Calculations on Cr4NiGaS8 (#119) with PBEsol yield an a-axis lattice constant of 6.874 Å and a lattice parameter c of 9.724 Å. Calculations on a (100) film of CoPt2Ni (about 9 Å thick ({110} on the underlying tetragonal axes)) with PBEsol yield an a-axis lattice constant of 3.773 Å, a lattice parameter b of 7.251 Å, an average nearest-neighbor distance of 2.567 Å and a separation of the outermost nuclei along the surface normal of 7.509 Å. With r2SCAN, we obtain for PtAu2Zn (#99) an a-axis lattice constant of 2.890 Å and a lattice parameter c of 7.616 Å. Calculations on TaWGe2Si2 (#123) with r2SCAN yield an a-axis lattice constant of 3.287 Å, a lattice parameter c of 8.164 Å, a ρ_calc of 10.66 g cm⁻³, an average nearest-neighbor distance of 2.645 Å and a closest atom–atom distance of 2.571 Å. Calculations on a Se dopant on a Te site (next to 1 Ac, 3 Na and 2 Sb) in Na2AcSbTe4 (#10) (on 1 of 16 sublattice sites) with r2SCAN yield an a-axis lattice constant of 7.952 Å, a lattice parameter b of 4.587 Å, a lattice parameter c of 7.961 Å, an average bond length at the dopant site (6 nearest neighbors) of 3.122 Å and a relative change in volume per atom of -1.033 %. Calculations on Y2Pt3Cu (#194) with r2SCAN yield an a-axis lattice constant of 5.494 Å and a lattice parameter c of 8.293 Å. With r2SCAN, we obtain for Nb2MoCrN4 (C2/m) an a-axis lattice constant of 5.026 Å, a lattice parameter b of 2.927 Å and a lattice parameter c of 11.07 Å. With r2SCAN, we obtain for Ga3AlN2As2 (P1) an a-axis lattice constant of 3.616 Å, a lattice parameter b of 6.197 Å, a lattice parameter c of 6.955 Å, a ρ_calc of 5.231 g cm⁻³, an average nearest-neighbor distance of 2.078 Å and an average distance from Al to the nearest atom of 1.866 Å. Calculations on a Lu dopant on an Yb site in YbHg (#221) (on 1 of 16 sublattice sites) with PBEsol yield an a-axis lattice constant of 3.659 Å, an average bond length at the dopant site (8 nearest neighbors) of 3.127 Å and a relative change in volume per atom of -0.432 %. Calculations on Te substituting for As in Al2PAs (P-4m2) (1 in 8) with r2SCAN yield an a-axis lattice constant of 3.966 Å, a lattice parameter c of 11.14 Å, an average bond length at the dopant site (4 nearest neighbors) of 2.687 Å and a relative change in volume per atom of 1.191 %. With HSE06+D3, we obtain for InGa3Te2Se2 (#8) an a-axis lattice constant of 17.14 Å, a lattice parameter b of 3.975 Å, a lattice parameter c of 6.898 Å, a ρ_calc of 5.259 g cm⁻³, an average nearest-neighbor distance of 2.546 Å and a conventional unit cell angle β of 98.00 degrees. Calculations on Cu8Al3 (#12) with r2SCAN yield an a-axis lattice constant of 8.254 Å, a lattice parameter b of 3.560 Å, a lattice parameter c of 9.394 Å, a ρ_calc of 7.335 g cm⁻³, an average nearest-neighbor distance of 2.550 Å and a conventional unit cell angle β of 104.8 degrees. Calculations on Sn substituting for Sb in Fr5AgSb2 (R-3m) (1 in 8) with r2SCAN yield an a-axis lattice constant of 6.641 Å, a lattice parameter c of 30.97 Å, a mean nearest-neighbor distance dNN of the dopant site of 2.703 Å and a relative change in volume per atom of 0.623 %. With r2SCAN+D3(BJ), we obtain for a N dopant on a S site (site 2 of 3) in Ta3MoS6Se2 (#44) (on 1 of 12 sublattice sites) an a-axis lattice constant of 3.299 Å, a lattice parameter b of 24.53 Å, a lattice parameter c of 5.741 Å, an average bond length at the dopant site (3 nearest neighbors) of 2.019 Å and a relative change in volume per atom of -0.975 %. With PBEsol, we obtain for Fe3Co2Pt4Ni (Pmm2) an a-axis lattice constant of 2.649 Å, a lattice parameter b of 3.661 Å and a lattice parameter c of 13.16 Å. Calculations on a Se dopant on a N site in Hf2N2O (#139) (on 1 of 10 sublattice sites) with r2SCAN yield an a-axis lattice constant of 4.119 Å, a lattice parameter c of 10.69 Å, an average bond length at the dopant site (4 nearest neighbors) of 2.469 Å and a relative change in volume per atom of 5.782 %. Calculations on an As dopant on a Bi site (site 2 of 2) in Bi4V2O11 (#2) (on 1 of 8 sublattice sites) with HSE06 yield an a-axis lattice constant of 5.757 Å, a lattice parameter b of 5.800 Å, a lattice parameter c of 8.200 Å, an average bond length at the dopant site (7 nearest neighbors) of 2.603 Å and a relative change in volume per atom of 0.483 %. With PBEsol, we obtain for Sn substituting for Al in TiMn2Al (Fm-3m) (1 in 8) an a-axis lattice constant of 5.902 Å, an average bond length at the dopant site (8 nearest neighbors) of 2.610 Å and a relative change in volume per atom of 1.150 %. With PBEsol, we obtain for La2Co (#166) an a-axis lattice constant of 4.049 Å, a lattice parameter c of 17.47 Å, a ρ_calc of 6.765 g cm⁻³, an average nearest-neighbor distance of 2.734 Å and an average bond length from Co to its 6 closest atoms of 2.734 Å. With r2SCAN, we obtain for ZrTa2C3 (Immm) an a-axis lattice constant of 3.207 Å, a lattice parameter b of 4.547 Å and a lattice parameter c of 9.628 Å. With PBEsol, we obtain for LaPtSb (#194) (remark: doubtful: the cell's symmetry or starting geometry may have kept it from a lower structure) an a-axis lattice constant of 4.553 Å and a lattice parameter c of 8.221 Å. With r2SCAN, we obtain for Pb7S5Se2 (#12) an a-axis lattice constant of 7.385 Å, a lattice parameter b of 4.266 Å and a lattice parameter c of 24.50 Å. With r2SCAN, we obtain for IrPtNi2Al4 (#107) an a-axis lattice constant of 4.061 Å, a lattice parameter c of 12.60 Å, a ρ_calc of 9.793 g cm⁻³, an average nearest-neighbor distance of 2.535 Å and a closest atom–atom distance of 2.521 Å. With r2SCAN, we obtain for Ca5In (#2) (remark: doubtful: the k-mesh, or the interpolation on it, may be too coarse) an a-axis lattice constant of 4.156 Å, a lattice parameter b of 7.106 Å and a lattice parameter c of 8.400 Å.